Computed values

Within r²SCAN, ScCu₂Ga (P4/mmm) is found to have a volumetric mass density of 6.663 g/cm^3, a mean nearest-neighbor separation of 2.665 Å, a unit-cell parameter a of 3.174 Å, a c of 5.982 Å and a mean Cu-site bond distance (CN = 14) of 2.876 Å.

Within r²SCAN, HfB (Cmcm) is found to have a ρ(300 K) of 17.4 μΩ cm.

LiSr₂NSe (P4/mmm) was studied in PBEsol+D3, where its min. optical phonon freq. at Γ (imag. as negative) equals 51.72 cm-1.

Within MS-PBEl, Mg₂TeSe (P4/nmm) (periodic 2/2 multilayer) is found to have a reciprocal of the direction-averaged inverse hole effective mass of 0.531 m_e.

Within PET-OMAD-S (machine-learned potential), ScGaY₂N₄ (Cmmm) is found to have a min. optical phonon freq. at Γ (imag. as negative) of -102.4 cm-1.

Within r²SCAN+D3(BJ), Na2HfI6 (R-3) is found to have a mean atomic volume of 37.7 Å^3/atom.

Within GGA-PBEsol, Ti₄S₃O₃ (C2) is found to have a net magnetization of 0.06 μB/atom.

Sr2CdSb2 (Cmc21) was studied in PET-MAD-S 1.6 (machine-learned potential), where its mean atomic volume equals 33.7 Å^3/atom.

Within GGA-PBEsol, ε-Bi₂O₃ ((100) biaxial strain, ε = +1.5%) is found to have a calculated direct gap Eg,dir of 2.344 eV. Experimentally, unstrained Bi2O3 (β, tetragonal, P-421c) has a band gap of 2.58 eV.

Within GGA-PBEsol, ZnC4H4SeS3 (P1) is found to have a min. optical phonon freq. at Γ (imag. as negative) of 46.18 cm-1, a one-third of the trace of the high-frequency dielectric tensor of 4.028 and a directionally averaged long-wavelength refractive index of 2.007.

Within PET-OMat-S (machine-learned potential), Li₄MgN₂ (R3̄m) is found to have a B0 of 62 GPa.

Within BEEF-vdW, Si₄CGe₃ (Amm2) is found to have a density of states N(E) averaged over approximately EF ± 0.2 eV of 0.069 states/eV per atom.

TiIrRuSn (I4̄m2) was studied in HISS, where its calculated VBM–CBM gap equals 0.00 eV.

Within GGA-PBEsol, Ra₂LaMoO₆ (Fm3̄m) (-1.5% (001) biaxial strain, out-of-plane dimension fixed) is found to have a density of states N(E) averaged over approximately EF ± 0.2 eV of 0.357 states/eV per atom, an E_strained − E_unstrained of 7.927 meV/atom and a mean biaxial stress (tension positive) of -5.509 GPa.

YPbGe (Pm) was studied in HSE (remark: doubtful), where its density of states N(E) averaged over approximately EF ± 0.4 eV equals 0.374 states/eV per atom.

Within GGA-PBEsol, C54 TiSi₂ ((001) biaxial strain, ε = -1.2%) is found to have a density of states N(E) averaged over approximately EF ± 0.2 eV of 0.365 states/eV per atom, an E_strained − E_unstrained of 4.409 meV/atom and a mean biaxial stress (tension positive) of -4.540 GPa.

Ga2Al2BAs5 (R3m) (+1% biaxial strain in the (10-10) plane) was studied in GGA-PBEsol, where its mean atomic volume equals 21.2 Å^3/atom.

BaAu₂SiTe₃Se (P1) (+1.6% uniaxial deformation along [100], cell otherwise fixed) was studied in GGA-PBEsol (remark: without LO-TO splitting), where its ω_max(Γ) equals 372 cm-1.

ScAlN2 (Cmmm) was studied in HISS, where its calculated VBM–CBM gap equals 4.41 eV.

Rb₂GeF₆ (Fm3̄m) (same cell size and shape as Cs₂GeF₆) was studied in r²SCAN, where its mean nearest-neighbor separation equals 2.123 Å and its mean Rb-site bond distance (CN = 12) equals 3.195 Å.

In₂Ga₅AlAs₈ (P3m1) (same cell size and shape as In₂Ga₅AlP₈) was studied in optB88-vdW, where its calculated VBM–CBM gap equals 0.20 eV.

Within vdW-DF3-opt1, K2GaScO4 (P2/m) is found to have a mean atomic volume of 12.8 Å^3/atom.

InAlSe₂ (C2/c) was studied in GGA-PBEsol (remark: without LO-TO splitting), where its ω_max(Γ) equals 406 cm-1.

Within SCAN, ZnGaAlSe₃Te (P1) (remark: doubtful: it includes the strain energy of another functional's geometry) is found to have a heat of formation of -0.72 eV atom⁻¹.

Within GGA-PBEsol, InAlP₂ (P3m1) ((0001) biaxial strain, ε = +1.5%) is found to have a min. optical phonon freq. at Γ (imag. as negative) of 72.88 cm-1, an orientation-averaged phonon thermal conductivity at 300 K of 35.65 W/(m K), an in-plane (⊥ c) lattice thermal conductivity at 300 K of 40.55 W/(m K), a κL,c(300 K) of 25.83 W/(m K) and a direction-averaged lattice contribution to the thermal conductivity at 300 K with every element isotopically pure of 35.76 W/(m K).

Au₂ZnSiS₂Te₂ (C2) was studied in HSE, where its mean Au-site bond distance (CN = 4) equals 2.727 Å.

CdBe7S5Se3 (P3m1) was studied in GGA-PBEsol, where its mean atomic volume equals 16.3 Å^3/atom.

CdN6 (C2) (+2.4% uniaxial strain along [100]) was studied in GGA-PBEsol, where its mean atomic volume equals 14.7 Å^3/atom.

Within HISS, V₂Al₂Zn (P1̄) (remark: doubtful: it relaxed to a cell whose proportions differ from the given one's by over 8%) is found to have a density of states N(E) averaged over approximately EF ± 0.4 eV of 0.344 states/eV per atom and an energy relative to the composition-weighted average of V₂Al₃ and V₂Zn₃ in their C2/m forms of 70.67 meV/atom.

Sc₂Te₂Se (Cc) (under +1.5% shear between [010] and [001]) was studied in PET-OMat-S (machine-learned potential), where its E_strained − E_unstrained equals 0.655 meV/atom and its tangential stress equals 0.484 GPa.

Ta₄Mo (C2/m) was studied in GGA-PBEsol, where its ρ(300 K) equals 16.0 μΩ cm.

Within r²SCAN, Bi₂WO₆ (Aea2) (at p = 2 GPa) is found to have a min. optical phonon freq. at Γ (imag. as negative) of -66.68 cm-1, a one-third of the trace of the high-frequency dielectric tensor of 5.795 and a directionally averaged long-wavelength refractive index of 2.407.